DFT results

AlAs$_2$Ga (#156), biaxially strained by +3.6% in the (0001) plane
functional: r2SCAN
hole eff. mass (directional harmonic avg.): 0.171 m₀
strain-induced change in total energy: 29.93 meV/atom
average in-plane stress (tensile positive): 5.544 GPa

AsH$_8$Na$_2$O$_{10}$P (#6), at 6 gigapascals
functional: PBEsol
hole eff. mass (directional harmonic avg.): 3.379 m₀

Pb2SbTaO6 (Pmm2), at 1.5 GPa
functional: PBEsol
hole eff. mass (directional harmonic avg.): 1.105 m₀

AsI3 (R-3), -0.8% uniaxial strain along [1-100]
functional: rev-vdW-DF2
remark: doubtful
hole eff. mass (directional harmonic avg.): 0.858 m₀

AuNaO$_2$ (#12)
functional: PBE
remark: doubtful
hole eff. mass (directional harmonic avg.): 2.484 m₀

Al$_3$In$_2$NP$_4$ (#8), biaxially strained by -2% in the (010) plane
functional: PBEsol
hole eff. mass (directional harmonic avg.): 0.440 m₀
strain-induced change in total energy: 9.190 meV/atom
average in-plane stress (tensile positive): -3.685 GPa

AlN$_3$Sc$_2$ (#71)
functional: LDA
hole eff. mass (directional harmonic avg.): 0.399 m₀

AlAuSe$_2$ (#31), +1.2% strain applied along the [100] axis
functional: LDA
hole eff. mass (directional harmonic avg.): 0.228 m₀

InN$_2$Y (#166)
functional: PBEsol
hole eff. mass (directional harmonic avg.): 0.651 m₀
Hill-averaged shear modulus G$_H$: 86.04 GPa
aggregate Young's modulus Y (VRH): 221.3 GPa
elastic constant C$_{11}$: 327.7 GPa
elastic constant C$_{12}$: 110.3 GPa

InSe, two-dimensional crystal, +1.5% in-plane biaxial strain
functional: PBEsol
hole eff. mass (directional harmonic avg.): 3.896 m₀
strain-induced change in total energy: 3.379 meV/atom
average in-plane stress (tensile positive): 1.011 N/m

Ga$_2$Mg$_2$O$_5$ (#11)
functional: PBE
remark: doubtful
hole eff. mass (directional harmonic avg.): 2.857 m₀

AlInN$_4$Sc$_2$ (#115), biaxially strained by +0.75% in the (001) plane
functional: LDA
remark: doubtful
hole eff. mass (directional harmonic avg.): 6.748 m₀

S$_4$SeZn$_5$ (#119), biaxially strained by -1.2% in the (001) plane
functional: mBJ
hole eff. mass (directional harmonic avg.): 0.584 m₀

CdO$_2$Sn (#99)
functional: r²SCAN+rVV10
hole eff. mass (directional harmonic avg.): 0.729 m₀

MgO$_2$Zn (#156), biaxially strained by -1.2% in the (0001) plane
functional: PBEsol
hole eff. mass (directional harmonic avg.): 0.805 m₀
strain-induced change in total energy: 2.913 meV/atom
average in-plane stress (tensile positive): -3.105 GPa

K$_3$NbO$_9$Ta$_2$ (#123)
functional: PBEsol
remark: doubtful
hole eff. mass (directional harmonic avg.): 1.434 m₀

Se$_3$W (#14)
functional: PBE
hole eff. mass (directional harmonic avg.): 0.706 m₀

InGa3O6 (R3), +2.4% biaxial strain in the (0001) plane, other dimensions held
functional: PBEsol
hole eff. mass (directional harmonic avg.): 1.633 m₀
strain-induced change in total energy: 17.55 meV/atom
average in-plane stress (tensile positive): 11.05 GPa

Cd$_6$Se$_5$Te (#8), biaxially strained by -0.8% in the (100) plane
functional: PBEsol
hole eff. mass (directional harmonic avg.): 0.203 m₀

O$_5$Ta$_2$ (#65), +3% [010]/[100] shear strain
functional: LDA
hole eff. mass (directional harmonic avg.): 1.966 m₀
strain-induced change in total energy: 0.455 meV/atom
tangential stress: 0.388 GPa

half-Heusler FeSbTa, ε$_{biax}$ = +1% in the (001) plane, all other strains zero
functional: WC
hole eff. mass (directional harmonic avg.): 0.972 m₀
strain-induced change in total energy: 4.437 meV/atom
average in-plane stress (tensile positive): 4.370 GPa

MgO$_4$Sc$_2$ (#139)
functional: PBEsol
hole eff. mass (directional harmonic avg.): 1.055 m₀

SnGe3SSe3 (Pm)
functional: revTPSS
hole eff. mass (directional harmonic avg.): 0.321 m₀

CaO$_9$Pb$_2$Sn$_3$ (#99)
functional: optB88-vdW
remark: doubtful
hole eff. mass (directional harmonic avg.): 1.701 m₀